* ordered Zn0.25Cd0.75Te (Pmm2): r2SCAN orientationally averaged effective hole mass (harmonic average) 0.215 m0
* Li2AgSbS4 (I-42m): optB88-vdW orientationally averaged effective hole mass (harmonic average) 1.950 m0
* Tl2CdGeS4 (I-42m): PBEsol orientationally averaged effective hole mass (harmonic average) 0.627 m0, Hill-averaged shear modulus GH 12.38 GPa, modulus of elasticity (Hill average) 33.05 GPa, elastic tensor component C11 51.21 GPa, elastic tensor component C12 19.46 GPa
* YScGeO5 (C2/c): r2SCAN+D3(BJ)-ATM orientationally averaged effective hole mass (harmonic average) 1.140 m0
* KCaI3 (R-3): LDA (remark: doubtful) orientationally averaged effective hole mass (harmonic average) 1.097 m0
* La2SeSHF (P-6m2), 2/2 superlattice: PBEsol orientationally averaged effective hole mass (harmonic average) 1.686 m0, Hill-averaged shear modulus GH 50.34 GPa, modulus of elasticity (Hill average) 126.6 GPa, elastic tensor component C11 172.6 GPa, elastic tensor component C12 71.06 GPa, elastic tensor component C13 49.13 GPa
* Li2InAlSe4 (I-4): TM orientationally averaged effective hole mass (harmonic average) 0.650 m0
* RhAlCl6 (C2): r2SCAN+D3(BJ) (remark: doubtful) orientationally averaged effective hole mass (harmonic average) 2.443 m0
* HgMg3STe3 (P3m1): r2SCAN orientationally averaged effective hole mass (harmonic average) 0.276 m0
* Li2TlInI4 (P2/m): PBEsol orientationally averaged effective hole mass (harmonic average) 0.432 m0, Hill-averaged shear modulus GH 8.96 GPa, modulus of elasticity (Hill average) 23.34 GPa, VRH Poisson's ratio 0.302, longitudinal wave speed cL in a polycrystal 2.428 km/s
* Sr2Zn2Sb2O (P6_3/mmc): PBEsol orientationally averaged effective hole mass (harmonic average) 0.128 m0, Hill-averaged shear modulus GH 33.22 GPa, modulus of elasticity (Hill average) 82.95 GPa, elastic tensor component C11 107.2 GPa, elastic tensor component C12 47.84 GPa
* Cd4MgS5 (R3m): WC orientationally averaged effective hole mass (harmonic average) 0.383 m0
* SrHfV2O8 (C2/m): r2SCAN orientationally averaged effective hole mass (harmonic average) 2.259 m0
* Ge2MgSe2Te (Immm): r2SCAN orientationally averaged effective hole mass (harmonic average) 0.110 m0
* KSrBi (F-43m): rSCAN (remark: doubtful) orientationally averaged effective hole mass (harmonic average) 2.803 m0
* Lu2MoO6 (I-42m): PBEsol (remark: doubtful) orientationally averaged effective hole mass (harmonic average) 2.079 m0
* SrZrRhAl (F-43m): TASK orientationally averaged effective hole mass (harmonic average) 0.336 m0
* SrHN (I4mm): optB88-vdW orientationally averaged effective hole mass (harmonic average) 0.836 m0, Hill-averaged shear modulus GH 27.54 GPa, modulus of elasticity (Hill average) 71.73 GPa, elastic tensor component C11 130.3 GPa, elastic tensor component C12 25.75 GPa
* KNaPb2Br6 (R3): r2SCAN orientationally averaged effective hole mass (harmonic average) 0.557 m0
* NaLiHfF6 (P312): mTASK (remark: doubtful) orientationally averaged effective hole mass (harmonic average) 2.990 m0
* RbMg4PAs2 (P4/mmm): mBJ orientationally averaged effective hole mass (harmonic average) 0.875 m0
* LiSr2AgSb2 (P-6m2): PBEsol orientationally averaged effective hole mass (harmonic average) 0.093 m0, Hill-averaged shear modulus GH 30.56 GPa, modulus of elasticity (Hill average) 73.97 GPa, elastic tensor component C11 104.2 GPa, elastic tensor component C12 30.00 GPa
* SrSbBiO6 (P312): PBEsol+D4 orientationally averaged effective hole mass (harmonic average) 3.578 m0
* B5N2P2As (I-4m2): GFN1-xTB (tight binding) orientationally averaged effective hole mass (harmonic average) 0.355 m0, Hill-averaged shear modulus GH 163.4 GPa, modulus of elasticity (Hill average) 389.4 GPa, elastic tensor component C11 453.9 GPa, elastic tensor component C12 47.42 GPa